Calculated properties

| crystal | case | method | remark | result |
|---|---|---|---|---|
| the aqueous cleavage of the Si-O bond of SiH3-OSiH3 (a cluster model of hydrogen silsesquioxane) by acid hydrolysis with H3O⁺ | 3 further explicit waters, etchant at 1 mol/L, associative path | ωB97M-V/SMD//B3LYP-D4 | this method missed its lab check; probably too high, as the hydronium must stay beside the bond | reactant complex (RC) electronic energy relative to infinitely separated reactants -19.1 kJ/mol; relative electronic energy of the first intermediate (adduct, separated reactants = 0) 7.2 kJ/mol; relative electronic energy of TS2 (H transfer, separated reactants as zero) 9.5 kJ/mol; relative electronic energy of the second intermediate (adduct, separated reactants set to zero) 7.7 kJ/mol; relative electronic energy of TS3 (Si–O scission with H transfer, separated reactants = 0) 16.1 kJ/mol; electronic energy of the product complex relative to the isolated reactants -3.1 kJ/mol |
| aqueous cleavage of the Si-H bond of Si(AsH2)(SiH3)(OH)-H (a cluster model of silicon with arsenic) by water | extra explicit H2O: 3, medium: pure water, mechanism: associative | ωB97M-V/SMD//B3LYP-D4 | this method missed its lab check | reactant complex (RC) electronic energy relative to infinitely separated reactants -30.8 kJ/mol; electronic energy of the first saddle point (Si–O bond making with 2 H transfers) relative to the separated-reactant asymptote 51.0 kJ/mol; electronic energy of the intermediate (IM, adduct) relative to the separated-reactant asymptote 47.5 kJ/mol; E_el(TS2, Si–H breaking and H transfer) − E_el(separated reactants) 61.8 kJ/mol; electronic energy of the product complex relative to the isolated reactants -88.2 kJ/mol |